Computed values

## Gd6RhCl10 (space group P-1)
r2SCAN+rVV10 shifted to the HSE06 gap results
calculated onset above band gap: 0.12 eV
onset of direct absorption at 10 per μm: 1.39 eV
direct absorption at 589 nm: 19 per μm
efficiency of an ideal solar cell 0.5 μm thick by direct absorption: 14.8 %

## SrMg6Zn3 (space group P2_1/m)
r²SCAN results
states at the Fermi level per eV per atom of its element (Sr 4d): 0.92
states at the Fermi level per eV per atom of its element (Zn 3d): 0.005

## Cs2YNpO6 (space group R-3m)
r²SCAN results
volume: 19 Å³/atom

## KBeScSe3 (space group Cmcm)
r²SCAN results
volume: 24 Å³/atom

## TiNF (space group Pmmn)
r2SCAN+rVV10 results
volume: 11 Å³/atom

## CaCuGa (space group C2/m)
r²SCAN results
elastic constant (C46): 10.1 GPa

## Fe3IrP8 (space group P2/m)
r²SCAN results
resistivity times mean free path along worst axis: 188 ×10⁻¹⁶ Ω m²
spin polarisation of current: 80 %

## Rb2CdCl2F2 (space group I4/mmm)
r2SCAN+rVV10 results
mean Bader charge (Rb): 0.87 e
mean Bader charge (Cd): 1.37 e
mean Bader charge (Cl): -0.74 e
mean Bader charge (F): -0.81 e

## YScPt2Sb2 (space group Pm)
r2SCAN shifted to the HSE06 gap results
refractive index at long wavelengths: 4.03
electronic permittivity: 16.3
refractive index at 589 nm: 4.81
birefringence at long wavelengths: 0.027
birefringence at 589 nm: 0.034
onset of direct absorption at 1 per μm: 0.96 eV

## RbNa2GaO3 (space group Cmcm)
r²SCAN results
quadrupole coupling size (Na): 2.40 MHz
highest NQR line (Na): 1.25 MHz
field gradient Vzz (Ga): -8.57 ×10²¹ V/m²
field gradient's asymmetry (Ga): 0.18
quadrupole coupling size (Ga): 35.4 MHz
highest NQR line (Ga): 17.8 MHz

## C5H5N9O6 (space group P-1)
r2SCAN+rVV10 results
electron mass (at 13° from [111]): 3.5 m_e
electron mass (at 29° from [11−1]): 7.7 m_e
electron mass (at 25° from [1−10]): 8.6 m_e

## CrRhGa2 (space group Fm-3m)
r²SCAN results
site moments (Cr): 3.23 μB
site moments (Rh): 0.03 μB
site moments (Ga): -0.05 μB

## InGa3Se4 (space group P63mc)
r2SCAN+rVV10 results
mean Bader basin volume (In): 22.6 Å³
mean Bader basin volume (Ga): 17.8 Å³
mean Bader basin volume (Se): 32.4 Å³

## Hg2In2ClF (space group Pmc2_1)
r2SCAN+rVV10 results
calculated band gap with spin-orbit coupling: 0.00 eV

## Y3Ir2AgIn3 (space group P-62m)
r²SCAN results
bulk modulus: 103 GPa

## La3GaBr3 (space group Pm-3m)
r2SCAN+rVV10 results
mean Bader basin volume (La): 25.5 Å³
mean Bader basin volume (Ga): 36.8 Å³
mean Bader basin volume (Br): 37.2 Å³